Calculated properties

[DFT-r2SCAN] AlGeP(11-20) surface (space group P3m1, no. 156), film thickness 3.9 Å: surface energy = 0.85 J/m²
[DFT-PBEsol] VW8(100) surface (space group I4/mmm, no. 139), film thickness 14.1 Å: surface energy = 4.32 J/m²